When a (2 0 $\bar{1}$)-oriented monoclinic Ca$_2$CrVO$_7$ surface [Cm, #8] (terminated by 2 O, with O beneath, from the bulk band edges) is calculated with r2SCAN+U, the electron affinity χ is 4.92 eV. When a Cl-on-S antisite defect (ClS) in monoclinic InSb$_2$S$_4$Cl [C2/m, #12] (4i site at (0.29, 0, 0.65), under the growth conditions most favorable for the defect) is calculated with r2SCAN+rVV10 with HSE06 band edges (remark: further charges may be stable), the formation energy with the Fermi level at midgap is -0.06 eV. We ran DFT-r2SCAN on the (103) surface of Ba2SrIn2O6 [I4/mmm] (ending in Ba over O) and found that its displacement of surface barium atoms away from the middle of the slab is -0.12 Å. When the (010) surface of Ti5C4N [Immm] (ending in Ti5C4N over Ti5C4N) is calculated with DFT-r2SCAN, the vacuum work function is 4.00 eV. When Cl on O's site in BaWTeO5F2 [P21/c] (site 4e at 0.27 0.74 0.77) is calculated with r2SCAN with HSE06 band edges, the transition level ε(+/0) measured from the VBM is 2.98 eV, the transition level ε(+/0) measured down from the CBM is 1.56 eV, the transition level ε(0/−) measured from the VBM is 4.43 eV and the transition level ε(0/−) measured down from the CBM is 0.10 eV. We ran r2SCAN with HSE06 band edges on Sm on Ca's site in CaMg3SiN4 [I41/a] (remark: further charges may be stable) and found that its emission FWHM at 300 K for hole capture in charge state 0 is 0.51 eV. When a vacancy on the Mg sublattice (VMg) in orthorhombic MgSiP$_2$ [Pna2$_1$, #33] (in the growth limit that most favours this defect) is calculated with r2SCAN with HSE06 band edges (remark: further charges may be stable), the formation energy at the VBM for charge state +2 is 1.62 eV, the formation energy at the VBM for charge state +1 is 2.39 eV, the formation energy at the VBM for charge state -1 is 3.42 eV and the formation energy at the VBM for charge state -2 is 4.58 eV. We ran DFT-r2SCAN on the (10-1) surface of Sc6AsS5 [C2/m] (ending in Sc6AsS5 over Sc6AsS5) and found that its vacuum work function is 2.84 eV. When interstitial Hf (Hf$_\text{i}$) in rhombohedral Ca$_2$Hf$_7$O$_{16}$ [R$\bar{3}$, #148] is calculated with r2SCAN with HSE06 band edges, the transition level ε(4+/3+) measured from the VBM is 3.44 eV, the transition level ε(4+/3+) measured down from the CBM is 2.54 eV, the transition level ε(3+/2+) measured from the VBM is 3.92 eV, the transition level ε(3+/2+) measured down from the CBM is 2.05 eV, the transition level ε(2+/+) measured from the VBM is 4.31 eV and the transition level ε(2+/+) measured down from the CBM is 1.67 eV. We ran r2SCAN+rVV10 with HSE06 band edges on a vacancy on the Br sublattice (VBr) in monoclinic C$_{12}$H$_{18}$Br$_4$ [Cc, #9] (4a site at x = 0.36, y = 0.02, z = 0.31, in equilibrium with the competing phases the host would decompose into) and found that its formation energy with the Fermi level at midgap is 1.27 eV. When a (10$\bar{1}$1)-oriented hexagonal LaVGe$_3$ surface [P6$_3$/mmc, #194] (Ge-terminated, with La beneath) is calculated with DFT-r2SCAN, the vacuum work function is 3.52 eV. We ran r2SCAN+rVV10 with HSE06 band edges on La on Ba's site in CaAl2Si2-type BaMg2As2 [P-3m1] and found that its transition level ε(+/0) measured from the VBM is 1.64 eV and its transition level ε(+/0) measured down from the CBM is 0.03 eV. We ran DFT-r2SCAN on a (1 0 0)-oriented tetragonal BaSr$_2$GaO$_4$F surface [I4/mcm, #140] (Sr-terminated, with 2 O beneath) and found that its specific surface energy is 1.09 J/m^2. When Y on Hf's site next to Y on Hf's site in monoclinic HfO2 [P21/c] is calculated with DFT-r2SCAN, the transition level ε(−/2−) measured from the VBM is 0.24 eV. We ran r2SCAN with HSE06 band edges on Sn at the Si position (SnSi) in alpha-Si$_3$N$_4$ (Wyckoff 6c, x = 0.08, y = 0.51, z = 0, in the chemical potential limit that most favors the defect) and found that its formation energy with the Fermi level at midgap is 2.81 eV. We ran r2SCAN with HSE06 band edges on Sm on Cd's site in CdAl4As4Se [R3m] (remark: further charges may be stable) and found that its emission FWHM at 300 K for hole capture in charge state -1 is 0.34 eV.